1. CHC* → CH* + C* on N-precovered Ru(0001) (3.9 N/nm²), simulation cell of 1.02 nm² in the surface plane: r2SCAN+rVV10//rev-vdW-DF2 (remark: the same calculation in rev-vdW-DF2 missed its lab check on clean surfaces' barriers; the layer rearranges into a higher form than its reference, and a lower one may exist; the search may have missed a lower arrangement of the layer) intrinsic activation energy of the surface step, from the adsorbed reactant 1.25 eV, E<sub>TS</sub> − E(separately adsorbed products) 0.92 eV, E<sub>TS</sub>(covered) − E<sub>TS</sub>(clean), both relative to the gas phase 1.05 eV
2. dissociation of Ta(NH)Br<sub>2</sub>* into TaNBr<sub>2</sub>* and H* on N-terminated ε-TaN(10-11): RPBE//rev-vdW-DF2 intrinsic activation energy of the surface step, from the adsorbed reactant 1.04 eV
3. elementary step MoOCl<sub>4</sub>* → MoCl<sub>4</sub>* + O* on NH-covered Mo(110) with 10.7 preadsorbed NH per nm², simulation cell of 1.12 nm² in the surface plane: RPBE//rev-vdW-DF2 (remark: the layer rearranges into a higher form than its reference, and a lower one may exist) intrinsic activation energy of the surface step, from the adsorbed reactant 0.81 eV, E<sub>a</sub>,app (from the gas-phase reactant) -0.34 eV, E<sub>TS</sub>(covered) − E<sub>TS</sub>(clean), both relative to the gas phase 3.42 eV
4. elementary step SiI<sub>4</sub>* + * → SiI<sub>3</sub>* + I* on NiSi<sub>2</sub>(111) with Si termination: r2SCAN+rVV10//rev-vdW-DF2 (remark: the same calculation in rev-vdW-DF2 missed its lab check; an adsorbate has partly split) intrinsic activation energy of the surface step, from the adsorbed reactant 0.06 eV
5. dissociation of adsorbed C<sub>2</sub>H<sub>2</sub> into 2 adsorbed CH on the Ni/Si-terminated NiSi(111) surface: RPBE//rev-vdW-DF2 intrinsic activation energy of the surface step, from the adsorbed reactant 1.75 eV, E<sub>a</sub>,app (from the gas-phase reactant) -0.48 eV
6. reaction Cu(acac)2* → Cu(acac)* + acac* on Al-terminated θ-CuAl2(001) precovered with 2.7 C2H5 per nm², 1.83 nm² cell, acac: acetylacetonate: rev-vdW-DF2 (remark: this method missed its lab check on clean surfaces' barriers; the surface itself rearranges; a bond is so stretched that an adsorbate may be little more than its pieces; it may split as it lands; the saddle has no imaginary mode on a rigid slab) intrinsic activation energy of the surface step, from the adsorbed reactant 0.31 eV
7. reaction RhO(Cp)* → Rh(Cp)* + O* on Rh(211): r2SCAN+rVV10//rev-vdW-DF2 (remark: the same calculation in rev-vdW-DF2 missed its lab check; a bond is so stretched that an adsorbate may be little more than its pieces; the barrier may be far too high, as the path may not begin at the reactant's lowest pose; the slab's lower magnetic state isn't used) intrinsic activation energy of the surface step, from the adsorbed reactant 0.60 eV
8. reaction Si2H6* → 2 SiH3* on Si-terminated tetragonal MoSi2(112) precovered with 12.1 O per nm², simulation cell of 1.24 nm² in the surface plane: r2SCAN+rVV10//rev-vdW-DF2 (remark: the same calculation in rev-vdW-DF2 missed its lab check on clean surfaces' barriers; the surface itself rearranges; the layer has a lower arrangement that the search missed; the layer rearranges into a lower form than its reference; may include a further rebuilding of the surface; only an estimate, as no saddle converged) intrinsic activation energy of the surface step, from the adsorbed reactant 2.18 eV, E<sub>TS</sub> − E(separately adsorbed products) 2.43 eV
9. CH<sub>2</sub>OH(a) → CHOH(a) + H(a) on the Cu(111) facet: RPBE//rev-vdW-DF2 intrinsic activation energy of the surface step, from the adsorbed reactant 0.82 eV
10. reaction (Cp)* → cyclo[CCHCHCHCH]* + H* on Si-terminated ZrSi2(021) (axes c < a < b): RPBE//rev-vdW-DF2 intrinsic activation energy of the surface step, from the adsorbed reactant 0.96 eV
11. EtCp–SiI<sub>2</sub> bond cleavage in adsorbed cyclo[C(CH<sub>2</sub>CH<sub>3</sub>)(SiI<sub>2</sub>)CHCHCHCH] on Si-terminated CoSi<sub>2</sub>(111) (both fragments adsorbed): rev-vdW-DF2 (remark: this method missed its lab check) intrinsic activation energy of the surface step, from the adsorbed reactant 0.68 eV
12. surface reaction SiHN(C(CH<sub>3</sub>)(NCH<sub>3</sub>))(CH<sub>3</sub>)(ads) → SiN(C(CH<sub>3</sub>)(NCH<sub>3</sub>))(CH<sub>3</sub>)(ads) + H(ads) on CoSi(100) (Co/Si termination): RPBE//rev-vdW-DF2 (remark: the top lies below the separated reactants or products) intrinsic activation energy of the surface step, from the adsorbed reactant 0.06 eV
13. reaction Rh(C2H4)* → Rh* + C2H4* on Si-terminated MnP-type RhSi(011) (axes b < a < c): RPBE//rev-vdW-DF2 intrinsic activation energy of the surface step, from the adsorbed reactant 1.34 eV
14. Mo(NH)F<sub>4</sub>* → Mo(HF)NF<sub>3</sub>* on the Mo/N-terminated β-Mo<sub>2</sub>N(001) surface: RPBE//rev-vdW-DF2 intrinsic activation energy of the surface step, from the adsorbed reactant 1.13 eV
15. CHNH(a) → CH(a) + NH(a) at the Si-terminated Mo<sub>3</sub>Si(110) surface: optB88-vdW//rev-vdW-DF2 (remark: the same calculation in rev-vdW-DF2 missed its lab check) intrinsic activation energy of the surface step, from the adsorbed reactant 0.94 eV
16. reaction SiH2OC(CH3)(CHC(CH3)(O))* → acac* + SiH2* on Sc/Si-terminated ScSi(010) (axes c < a < b), acac: acetylacetonate: r2SCAN+rVV10//rev-vdW-DF2 (remark: the same calculation in rev-vdW-DF2 missed its lab check; the program warned about an electronic state) intrinsic activation energy of the surface step, from the adsorbed reactant 0.39 eV